DFT results

W substituting for Mo in Ta3Mo2Rh in P4/mmm (1 in 8) was studied in DFT-PBEsol, where its energy of substitution equals 0.23 eV.
Within DFT-PBEsol, Sn-site Ti in tetragonal Sr2SnO4 in P42/ncm (1 in every 4 substituted) is found to have an energy of substitution of -4.52 eV.
Within r²SCAN+rVV10+SOC, Si-site Sn in orthorhombic BaAu2SiSe4 in I222 (1 in every 4 substituted) (remark: doubtful: it includes the strain energy of another functional's geometry) is found to have an energy of substitution of 0.37 eV.
B substituting for C (site 2 of 7) in TiHf5NbC7 in Cm (1 in 21) was studied in DFT-PBEsol, where its energy of substitution equals 0.80 eV.